Compound & Case & Theory & Remark & Result \\
\hline
initially bare Pd(100), after adsorbing 19.8 Cl per nm² & removal of one surface atom as Pd(g), 1.21 nm² cell & RPBE//r2SCAN+rVV10 & not checked against measurements; a rebuilt layer, which a real surface needn't reach; an upper bound; its electronic state is in doubt; r2SCAN+rVV10's magnetism here may be an artefact & removal energy at the easiest site found, with any ligands taken from the surface 3.11 eV \\
Mn(C11H12N)(CO)3 in the solid state & molecular crystal, space group P-1, 2 formula units per primitive cell & r2SCAN-D4//rev-vdW-DF2 & the same calculation in rev-vdW-DF2 missed its lab check on differences between like compounds; melting and decomposition are ignored; this method overstates metal-organics' vapor pressures, on average over tenfold & log10 of the vapor pressure in Pa at 25 °C -1.4; log10 of the vapor pressure in Pa at 75 °C 1.2; log10 of the vapor pressure in Pa at 125 °C 3.1; log10 of the vapor pressure in Pa at 175 °C 4.6; equilibrium sublimation temperature at p = 1 Torr 370 K \\
Si vacancy with added 4 H near the interface of pseudomorphic Si0.5Ge0.5 on Si(001) & 3.4 Å into the Si from interface 1 & HSE06 hybrid DFT & one site in one model; shallow levels aren't counted & lowest-energy charge state over the entire Si0.5Ge0.5 bandgap 0.00 e \\
a Si dangling bond (backed by three O) near the interface of SiO2 on Si0.5Ge0.5(001) strained to Si & 3.6 Å into the amorphous SiO2 from interface 2, total charge 0, reaction: Si-F + H2O → Si-OH + HF & r2SCAN meta-GGA & one path at one site in one model; the products have a lower arrangement; not checked against measurements & E_FS relative to isolated neutral passivated site + H2O(g) 0.38 eV \\